AuBrF6 (P21) by r²SCAN+rVV10 -> Bader partial charge averaged over Au sites 1.57 e, Bader partial charge averaged over Br sites 1.61 e, Bader partial charge averaged over F sites -0.53 e
LaPtGe (I41md) by r2SCAN meta-GGA -> volume-normalized absorption cross section of a small nanosphere in water (400–700 nm) 18 μm²/μm³, volume-normalized absorption cross section of a small nanosphere in water (700–1350 nm) 6.8 μm²/μm³